Calculated properties

compound & space group & case & method & remark & result & measured \\
\hline
monoclinic SnBaO$_2$ & P2$_1$/c, #14 & - & r2SCAN & - & heat of formation -2.20 eV atom⁻¹ & - \\
tetragonal MgY$_2$Ge$_2$(310) slab & P4/mbm, #127 & - & PBEsol & - & γ$_{surf}$ 1.33 J/m^2 & - \\
Cr3Si-type Nb$_3$Si & - & - & PBEsol & - & crystallographic density D$_x$ 7.86 g cm⁻³; energy relative to competing phases 74 meV atom⁻¹; Fermi-level density of states 1.36 per eV per atom & Nb3Si (Ni3P type): density = 7.3 g/cm³ \\
orthorhombic Cd$_3$LaAs$_3$ & Cmcm, #63 & - & r2SCAN & - & net magnetic moment μ 0.00 Bohr magnetons per atom & - \\
ScRh3Si2 & Imma & - & r2SCAN & - & net magnetic moment μ 0.00 Bohr magnetons per atom & - \\
monoclinic V$_2$ZnBa$_2$O$_8$(100) slab & P2$_1$/c, #14 & - & r2SCAN+U & - & ionization potential (IP) 6.70 eV & - \\
monoclinic BaNa$_2$Si$_2$O$_6$ & P2$_1$, #4 & - & HSE06 & - & calculated band gap 6.16 eV & - \\
hexagonal TlHg$_{11}$ & P6/mmm, #191 & - & r2SCAN+rVV10 & - & net magnetic moment μ 0.00 Bohr magnetons per atom & - \\
rhombohedral Ni$_9$Gd$_2$La(10$\bar{1}$4) slab & R$\bar{3}$m, #166 & - & r2SCAN & - & γ$_{surf}$ 1.66 J/m^2 & - \\
orthorhombic GaTiSi(010) slab & Cmcm, #63 & - & RPBE & on the Ti side of (010), next to Si and Ti & dissociation barrier of adsorbed N$_2$ (RPBE) 1.54 eV; dissociative adsorption barrier of gas-phase N$_2$ (RPBE) 1.03 eV; final-state energy E$_{FS}$ for N$_2$ dissociation (adjacent fragments, RPBE) -0.72 eV; DFT-RPBE transition state energy for dissociative chemisorption of N$_2$ 1.035 eV & - \\
Ba5V3O12F & P63/m & (0001) surface & DD-RSH-CAM, as a correction to r2SCAN+rVV10 & - & depth of the valence band maximum below the vacuum level from DD-RSH-CAM 7.64 eV; depth of the DD-RSH-CAM conduction band minimum below the vacuum level -0.25 eV & - \\
orthorhombic Ti$_3$Ra$_4$O$_{10}$ & Fmm2, #42 & - & the study of doping limits (r2SCAN, against HSE06's band edges) & - & E$_C$ − E$_F$ at the n-type doping limit -0.18 eV; Fermi-level limit for hole doping, measured upward from the top of the valence band 1.20 eV & - \\